DFT results

CdZnSeTe (P3m1), (11-20) surface, 6.4 Å film by PBEsol => electron affinity χ 3.77 eV